Simulation summary

Task: estimate the r²SCAN+rVV10 result for an N atom (bonded to 2 H and N, and to Ge of the surface) of intact adsorbed N2H4 on clean Ge(100)-p(2×2) surface with asymmetric dimers (adsorbate coverage of 0.78 per nm²).
Answer: length of the N–H bond 1.02 Å, length of the N–N bond 1.45 Å, N–Ge bond length to the surface 2.09 Å and z − z(top heavy atom of the adsorbate-free surface) 1.3 Å

Q: What does r²SCAN+rVV10 give for an N atom (bonded to 2 H and C, and to Si of the surface) of intact adsorbed EtNH2 on bare Si(100), with buckled dimers (p(2×2)) (coverage 0.85 per nm²)?
A: The length of the N–H bond is 1.02 Å, the length of the N–C bond is 1.49 Å, the N–Si bond length to the surface is 1.93 Å and the z − z(top heavy atom of the adsorbate-free surface) is 1.3 Å.

Task: estimate the r²SCAN+rVV10 result for an N atom (in a molecule with no bond to the surface; bonded to H and 2 C) of intact adsorbed pyrrole on HfO2 (amorphous, 6.7 surface OH per nm²) (adsorbate coverage of 0.84 per nm²) (remark: one small patch, and a learned potential made the glass).
Answer: length of the N–H bond 1.01 Å, distance from N to its nearest bonded C neighbour 1.36 Å, longest N-C bond distance 1.37 Å and z − z(top heavy atom of the adsorbate-free surface) -0.3 Å

Q: What does r²SCAN+rVV10 give for an N atom (in C8H22N2Si; bonded to H, C and Si) of reacted SiH2(NHtBu)2 (turned into C8H23N2Si (with H from the slab, on Ru)) on Ru(0001)-(1×1)-H with H in all fcc hollows (adsorbate coverage of 0.63 per nm²) (remark: other products may be lower)?
A: The length of the N–H bond is 1.02 Å, the length of the N–C bond is 1.48 Å, the length of the N–Si bond is 1.72 Å and the z − z(top heavy atom of the adsorbate-free surface) is 3.5 Å.

Task: estimate the r²SCAN+rVV10 result for a surface N atom (bonded to H and 2 Si; level with the adsorbate-free surface's top heavy atom) beside reacted HCl (split into Cl (on Si) and H (on N)) on β-Si3N4 (10-10) surface without adsorbates (adsorbate coverage of 0.76 per nm²) (remark: other products may be lower).
Answer: length of the N–H bond 1.02 Å, distance from N to its nearest bonded Si neighbour 1.69 Å and longest N-Si bond distance 1.70 Å